Calculated properties

| Compound | Symmetry | System | Method | Remark | Result |
|---|---|---|---|---|---|
| La₂PbSnO₆ | R3, No. 146 | neutral Pb vacancy defect, 40-atom supercell, referenced to the pure elements | mBEEF | doubtful: it includes the strain energy of another functional's geometry | defect formation enthalpy ΔH_f 2.27 eV |
| CaPtGeSi₂ | I4mm, No. 107 | (100)-oriented surface, 6.4 Å thick | hybrid DFT (HSE06) | - | WF 4.23 eV |
| BeZnSi2P4 | I-4 | Bi substituting for Zn, 1 in 5 | hybrid DFT (HSE06) | doubtful: it includes the strain energy of another functional's geometry | substitution energy 4.17 eV |
| tetragonal SrTiO₃ | - | Cd incorporated on the Ti sublattice, substitution level 1/8 | r²SCAN+rVV10 | doubtful: the moment doesn't fit the electron count, so bands are partly filled on this k-mesh | net magnetic moment of the simulation cell (spin only) 1.111 μB; maximum local spin moment 0.066 μB |
| TeSe5 | C2 | (100) surface, 10.5 Å film | DFT (r2SCAN) | doubtful: it includes the strain energy of another functional's geometry | surface energy γ 0.24 J/m^2 |
| Sr₂Pd₆Sn | C2/m, No. 12 | - | optB86b-vdW | - | DOS near E_F (about ±0.4 eV) 0.363 states/eV per atom |
| orthorhombic perovskite LaYO₃ | - | Sr incorporated on the Y sublattice, substitution level 1/8 | hybrid DFT (HSE06) | - | net magnetic moment of the simulation cell (spin only) 1 μB |
| Hf₃ZrSe₄Te₄ | P3m1, No. 156 | Sb incorporated on the Te sublattice (site 2 of 4), substitution level 1/12 | r²SCAN+D3(BJ) | - | DOS near E_F (about ±0.4 eV) 0.212 states/eV per atom |
| Hf₂Pt₂S₃Se₅ | P3m1, No. 156 | Ta incorporated on the Hf sublattice (site 2 of 2), substitution level 1/8 | DFT (LDA) | doubtful: it includes the strain energy of another functional's geometry | substitution energy 1.80 eV |
| Ag | - | substitutional Al impurity, substitution level 1/27 | DFT (r2SCAN) | - | lattice parameter a 4.098 Å; ⟨d⟩ from the doped site to its 12 NNs 2.876 Å; relative change in volume per atom -0.324 % |
| Hf₂TiRh₂NiAl₃ | Amm2, No. 38 | neutral Al vacancy defect (4-fold site), 27-atom supercell | hybrid DFT (HSE06) | - | DOS near E_F (about ±0.4 eV) 0.361 states/eV per atom |
| ilmenite-type CdSnO₃ | - | Hf incorporated on the Sn sublattice, substitution level 1/8 | DFT (r2SCAN) | doubtful | substitution energy -5.37 eV |